Calculations on B6MnV in Cm, #8 with LDA (remark: doubtful: it includes the strain energy of another functional's geometry) yield a heat of formation of -0.43 eV/atom.
Calculations on AgAu3Hg4S3Se in P1, #1 with GGA-PBEsol yield a heat of formation of -0.08 eV/atom.
Calculations on AuGe4Pt3Sr2 in P-4m2, #115 with HSE yield a N(E) within ~0.4 eV of EF of 0.344 states/eV per atom.
Calculations on Te substituting for P (site 2 of 2) in HgP2 in Cm (1 in 24) with HSE06+D3(BJ) yield a theoretical widest DOS gap near the Fermi level EF of 0.326 eV and a theoretical ε(lowest unoccupied) − ε(highest occupied) of 0.000 eV.
With PET-OMat-S (machine-learned potential), we obtain for the (10-10) face of Ni2Si6Ti in P-3m1, #164 (t_film = 12.8 Å) a γ_surf of 1.38 J/m^2.
With PBEsol0, we obtain for a neutral N monovacancy (V_{N}) in GeH2K3NO3 in P-1, #2 (40-atom supercell) a theoretical widest DOS gap near the Fermi level EF of 4.211 eV, a theoretical ε(lowest unoccupied) − ε(highest occupied) of 1.055 eV, a net spin magnetisation per cell of 1 μ_B and a maximum atom-resolved spin moment of 0.033 μ_B.
Calculations on a neutral Al monovacancy (V_{Al}) (site 3 of 3) in Al3W in Pmm2, #25 (32-atom supercell) with r2SCAN+SOC yield a N(E) within ~0.4 eV of EF of 0.348 states/eV per atom.
Calculations on AsTa3 in I-4, #82 with PET-MAD-S 1.6 (machine-learned potential) (remark: without LO-TO splitting) yield a highest phonon wavenumber at q = 0 (without LO–TO splitting) of 270 cm-1.
Calculations on AsMgRu in P-62m, #189 with LDA yield a N(E) within ~0.4 eV of EF of 0.478 states/eV per atom.
With r2SCAN+D3(BJ)-ATM, we obtain for a neutral Te monovacancy (V_{Te}) (next to 2 Ti and 1 Zr) in ordered Zr0.5Ti0.5Te2 in P2/m, #10 (24-atom supercell) a N(E) within ~0.4 eV of EF of 0.469 states/eV per atom.
Calculations on Al7As8Cd2GeS2 in Cm, #8 (long dopant–dopant distance) with GGA-PBEsol (remark: doubtful: the reference from which the result counts may be unsound) yield a defect pairing energy (negative when pairing is favourable) of -0.007 eV.
Calculations on a neutral Al monovacancy (V_{Al}) (next to 6 Al and 6 Ti) in Al2C3Ti4W in R3m, #160 (40-atom supercell) with r2SCAN+SOC yield a N(E) within ~0.4 eV of EF of 0.427 states/eV per atom.